DFT results

triclinic Sr2Ru3O10 (P-1, #2) was studied in r²SCAN and PBEsol+U (remark: has imaginary modes), where its electronic permittivity equals 9.48, its refractive index equals 3.08, its birefringence equals 1.052, its reflectance below the gap equals 0.260, its electronic polarisability equals 35.1 Å³ per formula unit and its highest polar longitudinal frequency equals 764 cm-1.